crystal & space group & case & theory & remark & result \\
\hline
intermetallic BaMgZnGa2 & I-4m2 & uniaxial strain ∥ [110]: +2%, transverse dimensions constant & GGA-PBEsol & - & lowest ω_opt(Γ) (< 0 if imaginary) 80.11 1/cm \\
intermetallic Rh2In2Sn & P-3m1 & (0001) biaxial strain, ε = +1.5% & r²SCAN & - & calculated band gap 0.00 eV \\
magnesium scandium zirconium oxide MgSc2ZrO6 & R3 & - & r²SCAN & - & enthalpy of formation -3.60 eV atom⁻¹ \\
Nb10ReNi & I4/mmm & - & GGA-PBEsol & - & DOS within ~0.4 eV of EF 0.945 states/eV per atom \\
hafnium niobium nitride HfNbN2 & P-3m1 & - & optB88-vdW & - & enthalpy of formation -1.72 eV atom⁻¹ \\
GaAl4N2P3 & I-4m2 & +0.8% biaxial strain in the (001) plane & r²SCAN & - & strain energy Es 1.097 meV/atom; mean biaxial stress (tension positive) 1.385 GPa \\
lithium gold silicide LiAu2Si & Fm-3m & - & r2SCAN+rVV10 & - & atomic volume 14.9 A^3/atom \\
ordered Cd0.25Mg0.75Se & R-3m & - & r²SCAN & - & lowest ω_opt(Γ) (< 0 if imaginary) 63.05 1/cm; direction-averaged optical dielectric constant 6.526; zero-frequency electronic refractive index (directional average) 2.555; birefringence Δn (ne − no) -0.005 \\
indium gallium aluminum arsenide In3Ga2AlAs6 & C222 & - & PET-OMAD-S (machine-learned potential) & - & θD from the mean sound velocity 266.2 K \\
AlFS & P3m1 & - & PET-MAD-S 1.6+D3(BJ) (machine-learned potential) & - & highest Gamma-point phonon wavenumber of the calculated cell 824.5 1/cm \\
intermetallic TiCuAg & I4mm & - & PET-OMat-S (machine-learned potential) & without LO-TO splitting & highest phonon wavenumber at q = 0 (without LO–TO splitting) 245 1/cm \\
Ba2Ge4Pt2SbSn & Amm2 & - & GGA-PBEsol & - & calculated band gap 0.00 eV \\
ordered Sc0.5Al0.5N & P4/mmm & - & sX-LDA & - & atomic volume 9.7 A^3/atom \\
beryllium lead antimonide BePbSb2 & I-42d & (100) biaxial strain, ε = +2% & AM05 & - & DOS within ~0.2 eV of EF 0.149 states/eV per atom; strain energy Es 4.544 meV/atom; mean biaxial stress (tension positive) 1.258 GPa \\
TiRuRhMg & F-43m & - & PET-MAD-S 1.6 (machine-learned potential) & - & lowest ω_opt(Γ) (< 0 if imaginary) 188.1 1/cm \\
ordered K0.5Rb1.5PtH2 & P-4m2 & uniaxially strained by -0.8% along [100] & r²SCAN & without LO-TO splitting & highest phonon wavenumber at q = 0 (without LO–TO splitting) 2014 1/cm \\